La₇GeBi₂N₂ (I4/mmm) by r2SCAN+rVV10 -> Bader volume averaged over La sites 24.3 Å3, Bader volume averaged over Ge sites 35.3 Å3, Bader volume averaged over Bi sites 49.8 Å3, Bader volume averaged over N sites 14.1 Å3
Na₂HgSnCl₆ (R3) by r2SCAN+rVV10 -> Hg–Cl nearest-neighbor distance 2.62 Å, Na–Cl nearest-neighbor distance 2.73 Å, Sn–Cl nearest-neighbor distance 2.75 Å